First-principles data

Zr2Ir3CuSi4 [P-4m2] (+3% biaxial strain in the (001) plane) was studied in r²SCAN, where its lattice constant a equals 4.043 Å, its c equals 9.644 Å, its ρ$_{calc}$ equals 9.848 g/cm3, its mean distance to the closest neighbouring atom equals 2.487 Å, its min. Si–1NN distance equals 2.300 Å and its longest Si bond length in the first coordination shell equals 2.397 Å.